DFT results

Compound & Method & Closest atomic contact across the interface [Å] & Interface dipole barrier [eV] \\
\hline
Cu3Sn(001) on top of tetragonal GeO2(101) & r2SCAN+rVV10 & 2.04 & -1.09 \\
TiB(001) on top of Te(10-10) & r2SCAN+rVV10 & 2.35 & -0.93 \\
NiAl(110) on top of Ba3P4(010) & r2SCAN+rVV10 & 2.24 & 1.99 \\
cubic TaN(100) on top of LiTaO3(11-20) & r2SCAN+rVV10 & 2.00 & -0.42 \\